DFT results

1. Rh5Ga2As (Pbam), neutral Rh-on-Ga antisite, 32-atom cell, from the pure elements: PBEsol ΔE<sub>f</sub> 2.67 eV
2. orthorhombic LiGaS<sub>2</sub>, neutral sulfur vacancy (VS) (site 2 of 2), 32-atom cell, from the pure elements: PBEsol ΔE<sub>f</sub> 2.68 eV
3. Pd2Si (P31m), neutral H interstitial, 27-atom cell, Pd-rich: PET-OMat-S (machine-learned potential) ΔE<sub>f</sub> 0.74 eV
4. Ga1 Sb1 (No. 156), neutral gallium on the antimony site (GaSb), 36-atom cell, Ga-rich: PBE (remark: doubtful) ΔE<sub>f</sub> 0.68 eV
5. γ-MgH2 (Pbcn), neutral Li interstitial, 24-atom cell, H-rich: revTPSS (remark: doubtful: it includes the strain energy of another functional's geometry) ΔE<sub>f</sub> 1.64 eV
6. Pt1 Te1 (No. 166), neutral nitrogen interstitial defect (N<sub>i</sub>), 28-atom cell, Te-rich: PBE (remark: doubtful: it includes the strain energy of another functional's geometry) ΔE<sub>f</sub> 3.30 eV
7. GeSi2 (Imm2), neutral Cu interstitial, 30-atom cell, Ge-rich: SevenNet-0 (machine-learned potential) ΔE<sub>f</sub> 0.66 eV
8. N2 Ti1 Zr1 (No. 123), neutral zirconium vacancy (VZr), under +1.5% of biaxial strain in the (001) plane, 32-atom cell, from the pure elements: SevenNet-0 (machine-learned potential) ΔE<sub>f</sub> 3.51 eV